We ran r2SCAN+SOC on Zr2Zn (space group C2/m, No. 12) and found that its density of electronic states g(E) within roughly 0.4 eV on either side of the Fermi level is 0.838 states/eV per atom.
We ran optB88-vdW on TiAl3-type Pd3In (space group I4/mmm, No. 139) (7.5 GPa) and found that its density of electronic states g(E) within roughly 0.2 eV on either side of the Fermi level is 0.381 states/eV per atom and its Fermi velocity averaged over the Fermi surface is 6.844 10⁵ m/s.
When Sc2FeCuCo4C2 (space group I4/mmm, No. 139) (4 GPa) is calculated with DFT (PBEsol), the density of electronic states g(E) within roughly 0.2 eV on either side of the Fermi level is 0.581 states/eV per atom.
We ran r2SCAN+D3(BJ)-ATM on VS2 (space group P63mc) (remark: not the ground state; doubtful) and found that its density of electronic states g(E) within roughly 0.2 eV on either side of the Fermi level is 0.735 states/eV per atom.
We ran hybrid DFT (HSE06) on MgCd2Zn2O5 (space group R3m, No. 160) and found that its cell volume per atom is 13.6 Å3/atom.
We ran r2SCAN+SOC on Ta5Pt3 (space group Cmmm, No. 65) and found that its formation energy is -0.49 eV per atom.
We ran PET-OMAD-S (machine-learned potential) on CdAu2Al (space group Cm, No. 8) and found that its modulus of rigidity (Hill average) is 18.40 GPa, its VRH Young's modulus is 52.25 GPa, its Hill-averaged Poisson ratio is 0.420, its longitudinal wave velocity of the polycrystalline aggregate is 3.231 km/s, its transverse wave speed c_T in a polycrystalline solid is 1.202 km/s and its Θ_D (elastic) is 156.8 K.
When CsLiCdTeSe (space group C2221, No. 20) is calculated with PET-OMat-S (machine-learned potential), the cell volume per atom is 32.7 Å3/atom.